{"compound": "(010) monoclinic ordered Mg0.25Zn0.75O surface", "space_group": "Cm, #8", "system": "8.1 Å film", "method": "PBE+D3(BJ)", "conduction band minimum below the vacuum level [eV]": 4.19}
{"compound": "PbSnSe2", "space_group": "P4/nmm", "system": "(100) surface, 8.7 Å film", "method": "r2SCAN", "remark": "doubtful: it includes the strain energy of another functional's geometry", "surface energy [J m-2]": 0.24}
{"compound": "rhombohedral CeBaO2F2", "space_group": "R3m, #160", "method": "PBE", "lowest optical phonon frequency at Γ (imaginary shown as negative) [1/cm]": 81.73}
{"compound": "trigonal ordered K1.5Na0.5SeO3", "space_group": "P-3, #147", "method": "SevenNet-l3i5 (machine-learned potential)", "second-order elastic constant C44 [GPa]": 7.29, "highest Γ-point phonon frequency of the simulation cell [1/cm]": 794.9, "Hill-averaged Poisson ratio": 0.346, "longitudinal acoustic velocity (polycrystalline average) [km/s]": 3.709, "polycrystalline shear wave velocity [km/s]": 1.798, "ΘD (elastic) [K]": 228.6}
{"compound": "(11-20) trigonal CuCdS2 surface", "space_group": "P3m1, #156", "system": "5.7 Å film", "method": "PBEsol", "surface energy [J m-2]": 0.46}
{"compound": "(010) monoclinic ordered NbAs0.5P0.5 surface", "space_group": "Cm, #8", "system": "8.5 Å film", "method": "LDA", "remark": "doubtful: it includes the strain energy of another functional's geometry", "surface energy [J m-2]": 2.87}
{"compound": "Cd3MnTe4", "space_group": "Pmm2", "system": "I substituting for Te (next to 3 Cd and 1 Mn), 1 in 16", "method": "LDA", "remark": "doubtful: it includes the strain energy of another functional's geometry", "substitution energy [eV]": 0.46}
{"compound": "monoclinic Ru3PbO8", "space_group": "C2/m, #12", "method": "PBEsol", "unit cell dimension a [Å]": 9.018, "cell length b [Å]": 6.450, "unit-cell edge length c [Å]": 4.663}
{"compound": "rhombohedral ordered In0.5Ga0.5Se", "space_group": "R3m, #160", "system": "2D slab, 3 layers", "method": "r2SCAN+D3(BJ)", "remark": "doubtful", "conduction band minimum below the vacuum level [eV]": 4.21}
{"compound": "hexagonal MoHfN2", "space_group": "P-6m2, #187", "method": "PBEsol", "DOS within ~0.2 eV of EF [states/eV per atom]": 0.614, "⟨vF⟩ [10⁵ m/s]": 2.893}
{"compound": "(010) monoclinic NbBiO4 surface", "space_group": "P2/c, #13", "system": "17.2 Å film", "method": "PBE", "avg. NN distance rNN [Å]": 1.987, "film thickness (nucleus to nucleus) [Å]": 16.09, "shortest nearest-neighbor distance [Å]": 1.817}
{"compound": "trigonal SnSi2Ge3", "space_group": "P3m1, #156", "system": "substitutional gallium impurity at the silicon site (Ga_Si) (site 2 of 2), 1 in 8", "method": "PBE", "substitution energy [eV]": -0.22}
{"compound": "CSi9", "space_group": "I-4m2", "system": "Mg substituting for Si (site 1 of 5), 1 in 45", "method": "r2SCAN", "substitution energy [eV]": -0.08}
{"compound": "monoclinic InAlAsBi", "space_group": "Pm, #6", "system": "neutral antisite indium on the aluminum sublattice (In_Al) (site 1 of 2), 32-atom cell", "method": "r2SCAN", "average outward breathing displacement of the defect's nearest neighbours [Å]": 0.142, "largest host-atom relaxation distance [Å]": 0.146}
{"compound": "Au", "space_group": "Fm-3m", "system": "(111) surface, 14.1 Å film", "method": "PBEsol", "surface energy [J m-2]": 0.99, "lab value": "Au (Fm-3m): mean surface energy 1.41 J/m² (near melting point)"}
{"compound": "(111) cubic IrSi2 surface", "space_group": "Fm-3m, #225", "system": "9.8 Å film", "method": "r2SCAN", "avg. NN distance rNN [Å]": 2.426, "film thickness (nucleus to nucleus) [Å]": 8.051, "shortest nearest-neighbor distance [Å]": 2.414}
{"compound": "tetragonal ordered Al0.5Ga0.5P", "space_group": "P-4m2, #115", "method": "CHGNet 0.3.0 (machine-learned potential)", "highest Γ-point phonon frequency of the simulation cell [1/cm]": 293.2, "E_mix (ref. GaP and AlP, both F-43m) [meV per atom]": -4.901}
{"compound": "orthorhombic Sb2SeSI2", "space_group": "Pmc21, #26", "method": "PBE+D3(BJ)", "atomic volume [Å³/atom]": 29.8}
{"compound": "In2TeSe", "space_group": "R3m", "system": "sheet, 2 layers", "method": "PBE+D3(BJ)", "remark": "doubtful", "conduction band minimum below the vacuum level [eV]": 4.28}
{"compound": "tetragonal ordered Si0.25Ge0.75", "space_group": "P-4m2, #115", "method": "PBE", "G_Hill [GPa]": 51.69, "E_Hill [GPa]": 123.5, "mixing enthalpy (reference states: Ge and Si, both in space group Fd-3m) [meV per atom]": 15.99, "Hill-averaged Poisson ratio": 0.194, "longitudinal acoustic velocity (polycrystalline average) [km/s]": 5.517, "polycrystalline shear wave velocity [km/s]": 3.398}
{"compound": "Al3AsSb2", "space_group": "P3m1", "system": "neutral Sb vacancy (site 4 of 4), 36-atom cell, from the pure elements", "method": "PBE", "remark": "doubtful: it includes the strain energy of another functional's geometry", "defect formation enthalpy ΔHf [eV]": 2.93}
{"compound": "monoclinic ordered BiSbTe0.25Se2.75", "space_group": "Pm, #6", "method": "HSE06", "theoretical E_gap [eV]": 0.30}
{"compound": "rhombohedral Nb2Li16N8O", "space_group": "R-3, #148", "system": "neutral interstitial oxygen (O_i), 27-atom cell, from the pure elements", "method": "PBE", "defect formation enthalpy ΔHf [eV]": -0.54}
{"compound": "ε-Ti2N", "space_group": "P42/mnm", "system": "(001) surface, 7.5 Å film", "method": "PBE", "vacuum work function [eV]": 2.89}